DFT results

(10-11)-oriented rhombohedral Ca2Mn2Ni15 surface [R-3m, No. 166] by r²SCAN => r²SCAN adsorption energy of H -0.76 eV, *CO adsorption energy ΔE from r2SCAN -2.414 eV, r2SCAN adsorption energy of H relative to that of CO 1.66 eV
(110)-oriented tetragonal ordered Hf0.5Zr0.5N surface [P4/mmm, No. 123] by r²SCAN => r²SCAN adsorption energy of H -0.61 eV
(111)-oriented half-Heusler FeSbTi surface by r²SCAN => r²SCAN adsorption energy of H -1.09 eV, r²SCAN adsorption energy of N -2.23 eV, r²SCAN adsorption energy difference ΔE_H* − ΔE_N* 1.14 eV
(110)-oriented tetragonal Ag2Gd surface [I4/mmm, No. 139] by r²SCAN => r²SCAN adsorption energy of H -0.33 eV, *CO adsorption energy ΔE from r2SCAN -1.25 eV, r2SCAN adsorption energy of H relative to that of CO 0.92 eV
Pd5PbSi [P4/mmm], (001) surface by r²SCAN => r²SCAN adsorption energy of H -0.47 eV, r²SCAN adsorption energy of O 0.87 eV, r²SCAN adsorption energy difference ΔE_H* − ΔE_O* -1.33 eV
(100)-oriented tetragonal Co4Ge3Ti surface [P4/mmm, No. 123], slab: large by r²SCAN => r²SCAN adsorption energy of H -0.88 eV, r²SCAN adsorption energy of O -1.81 eV, r²SCAN adsorption energy difference ΔE_H* − ΔE_O* 0.93 eV
(0001)-oriented rhombohedral Cu12Dy2Ga5 surface [R-3m, No. 166], slab: large by r²SCAN => r²SCAN adsorption energy of H -0.789 eV
orthorhombic LaMgNi2 [Pnma, No. 62] by r²SCAN => r²SCAN adsorption energy of H -0.63 eV
Hf5BN4 [I4/m], (001) surface, slab: large by r²SCAN => r²SCAN adsorption energy of H -0.20 eV, r²SCAN adsorption energy of S -2.09 eV, r²SCAN adsorption energy difference ΔE_H* − ΔE_S* 1.89 eV
PdGe2 [Pnnm], (010) surface by r²SCAN => r²SCAN adsorption energy of H -0.15 eV, *CO adsorption energy ΔE from r2SCAN -0.681 eV, r2SCAN adsorption energy of H relative to that of CO 0.53 eV
(110)-oriented B2 nickel monoaluminide surface [Pm-3m, No. 221] by r²SCAN => r²SCAN adsorption energy of H -0.44 eV
(11-21)-oriented hexagonal CoSiTi surface [P-62m, No. 189] by r²SCAN => r²SCAN adsorption energy of H -1.03 eV, r²SCAN adsorption energy of S -2.61 eV, r²SCAN adsorption energy difference ΔE_H* − ΔE_S* 1.58 eV
(001)-oriented orthorhombic CaIn4Ni surface [Pmma, No. 51] by r²SCAN => r²SCAN adsorption energy of H -0.12 eV
CrB-type NbB [Cmcm], (111) surface, slab: large by r²SCAN => r²SCAN adsorption energy of H -0.70 eV, r²SCAN adsorption energy of N -2.33 eV, r²SCAN adsorption energy difference ΔE_H* − ΔE_N* 1.627 eV
Pt2Al3 [P-3m1], (01-11) surface, slab: large by r²SCAN => r²SCAN adsorption energy of H -0.009 eV, *CO adsorption energy ΔE from r2SCAN -0.94 eV, r2SCAN adsorption energy of H relative to that of CO 0.93 eV
YNiAg [Cmcm], (130) surface by r²SCAN => r²SCAN adsorption energy of H -0.807 eV, *CO adsorption energy ΔE from r2SCAN -2.10 eV, r2SCAN adsorption energy of H relative to that of CO 1.29 eV
(001)-oriented tetragonal CuLiP surface [P4/nmm, No. 129], slab: large by r²SCAN => r²SCAN adsorption energy of H -0.26 eV, r²SCAN adsorption energy of S -1.01 eV, r²SCAN adsorption energy difference ΔE_H* − ΔE_S* 0.76 eV
CaIrO3 [Cmcm], (010) surface, slab: large by r²SCAN => r²SCAN adsorption energy of H -0.89 eV, *CH3 adsorption energy ΔE from r2SCAN 0.65 eV, r2SCAN adsorption energy of H relative to that of CH3 -1.54 eV
(10-10)-oriented hexagonal Fe3GaSi2 surface [P6/mmm, No. 191] by r²SCAN => r²SCAN adsorption energy of H -0.35 eV, r²SCAN adsorption energy of S -1.65 eV, r²SCAN adsorption energy difference ΔE_H* − ΔE_S* 1.30 eV
(100)-oriented cubic CCo3Sc surface [Pm-3m, No. 221] by r²SCAN => r²SCAN adsorption energy of H -1.43 eV
Pd [Fm-3m], (111) surface by r²SCAN => r²SCAN adsorption energy of H -0.62 eV, *CO adsorption energy ΔE from r2SCAN -2.09 eV, r2SCAN adsorption energy of H relative to that of CO 1.47 eV
(112)-oriented orthorhombic GeNiTa surface [Pnma, No. 62], slab: large by r²SCAN => r²SCAN adsorption energy of H -1.13 eV, r²SCAN adsorption energy of N -2.31 eV, r²SCAN adsorption energy difference ΔE_H* − ΔE_N* 1.18 eV
(0001)-oriented 6H-perovskite Ba3Ir2NiO9 surface by r²SCAN => r²SCAN adsorption energy of H -1.339 eV
(001)-oriented tetragonal GeMgRu surface [P4/nmm, No. 129] by r²SCAN => r²SCAN adsorption energy of H -0.04 eV, *CH3 adsorption energy ΔE from r2SCAN 0.58 eV, r2SCAN adsorption energy of H relative to that of CH3 -0.62 eV
HoMo6Se8 [R-3], (11-20) surface by r²SCAN => r²SCAN adsorption energy of H 0.24 eV, *OH adsorption energy ΔE from r2SCAN -1.033 eV, r2SCAN adsorption energy of H relative to that of OH 1.27 eV
(11-20)-oriented rhombohedral Ca4O6Ru surface [R-3c, No. 167] by r²SCAN => r²SCAN adsorption energy of H -0.47 eV, *NH3 adsorption energy ΔE from r2SCAN -0.90 eV, r2SCAN adsorption energy of H relative to that of NH3 0.42 eV
(411)-oriented tetragonal Ga3NbZr4 surface [I4/mcm, No. 140] by r²SCAN => r²SCAN adsorption energy of H -1.30 eV, *OH adsorption energy ΔE from r2SCAN -2.794 eV, r2SCAN adsorption energy of H relative to that of OH 1.50 eV
(100)-oriented monoclinic Ca2Ir3O8 surface [C2/m, No. 12] by r²SCAN => r²SCAN adsorption energy of H -0.888 eV
(31-3)-oriented monoclinic Au5Mn2Pd5 surface [C2/m, No. 12] by r²SCAN => r²SCAN adsorption energy of H -0.336 eV, *CO adsorption energy ΔE from r2SCAN -1.35 eV, r2SCAN adsorption energy of H relative to that of CO 1.01 eV
(013)-oriented orthorhombic MnPd2 surface [Pnma, No. 62] by r²SCAN => r²SCAN adsorption energy of H -0.57 eV, r²SCAN adsorption energy of S -1.568 eV, r²SCAN adsorption energy difference ΔE_H* − ΔE_S* 0.99 eV
(010)-oriented triclinic Ba2O18Ru7 surface [P-1, No. 2] by r²SCAN => r²SCAN adsorption energy of H -1.193 eV
(210)-oriented orthorhombic GaPd2 surface [Pnma, No. 62] by r²SCAN => r²SCAN adsorption energy of H -0.56 eV, r²SCAN adsorption energy of S -1.15 eV, r²SCAN adsorption energy difference ΔE_H* − ΔE_S* 0.59 eV